Simulation summary

C16H13ClFN3O2S (P-1) by r2SCAN+rVV10 -> ΔE(VB1–VB2) 0.31 eV
C10H17N3O4 (P21) by r2SCAN+rVV10 -> ΔE(VB1–VB2) 0.00 eV
C20H28Na2O26Zn (C2/m) by r2SCAN+rVV10 -> ΔE(VB1–VB2) 0.00 eV
potassium terbium thulium telluride (K2TbTmTe4) (P2/m) by r2SCAN+rVV10 -> ΔE(VB1–VB2) 0.00 eV
C11H11Cl4N3OPd (P-1) by r2SCAN+rVV10 -> ΔE(VB1–VB2) 0.00 eV
Li2RbAsI6 (R-3) by r2SCAN+rVV10 -> ΔE(VB1–VB2) 0.01 eV
rubidium magnesium rhodium chloride (RbMgRhCl6) (P312) by r2SCAN+rVV10 -> ΔE(VB1–VB2) 0.00 eV
PtSO4 (platinum(II) sulfate) (P42/m) by r²SCAN -> ΔE(VB1–VB2) 0.00 eV
strontium bismuth selenide (SrBiSe3) (C2/m) by r2SCAN+rVV10 -> ΔE(VB1–VB2) 0.30 eV
PbAl2Se2S2 (Cccm) by r2SCAN+rVV10 -> ΔE(VB1–VB2) 0.10 eV
lithium barium thorium bromide (Li2BaThBr8) (P2/m) by r2SCAN+rVV10 -> ΔE(VB1–VB2) 0.01 eV
sodium silver tin bromide (NaAgSnBr6) (P312) by r2SCAN+rVV10 -> ΔE(VB1–VB2) 0.00 eV
Ba2PdO6H6 (P21/c) by r²SCAN -> ΔE(VB1–VB2) 0.00 eV
KInTi2O6 (C2/c) by r²SCAN -> ΔE(VB1–VB2) 0.00 eV
Rb3Ca2Br2Cl5 (I4/mmm) by r2SCAN+rVV10 -> ΔE(VB1–VB2) 0.00 eV
cesium silver yttrium bromide (Cs2AgYBr6) (Fm-3m) by r2SCAN+rVV10 -> ΔE(VB1–VB2) 0.00 eV
Y4OsBr4 (C2/c) by r2SCAN+rVV10 -> ΔE(VB1–VB2) 0.01 eV
C9H13NOS2 (P21/m) by r2SCAN+rVV10 -> ΔE(VB1–VB2) 0.00 eV
Y2Ca3Si3O12 (Ia-3d) by r²SCAN -> ΔE(VB1–VB2) 0.00 eV
C10H8O6Pb (C2/c) by r2SCAN+rVV10 -> ΔE(VB1–VB2) 0.00 eV
sodium barium hydride (Na2BaH4) (Cmcm) by r2SCAN+rVV10 -> ΔE(VB1–VB2) 0.00 eV
C24H16Mo3N4O9 (C2) by r2SCAN+rVV10 -> ΔE(VB1–VB2) 0.16 eV
C7H12ClNO3S (P-1) by r2SCAN+rVV10 -> ΔE(VB1–VB2) 0.00 eV
ordered Hg0.5Cd0.5O (R-3m) by r²SCAN -> ΔE(VB1–VB2) 0.00 eV